Q: What does PBEsol give for substitutional Te on the S site (TeS) (site 2 of 3) in BeZn₅S₃Se₃ (space group No. 8) (1/9 substitution) (remark: doubtful: it relaxed to a cell whose proportions differ from the given one's by over 8%)?
A: The substitution energy E_sub is 1.10 eV.